First-principles data

Formula; Space group; System; Functional; Remark; Nearest-neighbour distance d_NN of Re (neighbour: Te), charge +3 [Å]; Displacement of Re from the lattice site in charge state +3 [Å]; Nearest-neighbour distance d_NN of Re (neighbour: Te), charge +2 [Å]; Displacement of Re from the lattice site in charge state +2 [Å]; Nearest-neighbour distance d_NN of Re (neighbour: Te), charge +1 [Å]; Displacement of Re from the lattice site in charge state +1 [Å]
cubic ordered Mg0.75Cd0.25Te; P-43m; Mg-site Re, ordered phase of the alloy; r2SCAN+rVV10; this charge state isn't settled; 2.58; 0.02; 2.60; 0.01; 2.62; 0.01